First-principles data

We ran hybrid DFT (HSE06) on Cu-site Co in wurtzite-stannite Cu₂MgSiSe₄ (substituted fraction x = 1/8) and found that its computed width of the largest electronic gap close to EF is 1.608 eV, its computed energy gap between occupied and unoccupied states is 1.608 eV, its net spin magnetisation per cell is 2 Bohr magnetons and its largest atomic spin magnetic moment is 1.907 Bohr magnetons.